{"compound": "ZrTaSi₄", "space_group": "F222, no. 22", "method": "DFT (PBE)", "average volume per atom [Å³ per atom]": 15.6}
{"compound": "Mn₅FeSn₂", "space_group": "Amm2, no. 38", "system": "+2% uniaxial strain parallel to [010]", "method": "PET-OMat-S (machine-learned potential)", "average volume per atom [Å³ per atom]": 13.2}